r2SCAN gives orthorhombic Cu1 Pt3 (space group Pmmm) (remark: doubtful: it includes the strain energy of another functional's geometry) a ΔE_f of -0.07 eV per atom. LDA predicts that Ni3Ag3Sn2 (space group Pm) has a calculated energy gap of 0.00 eV.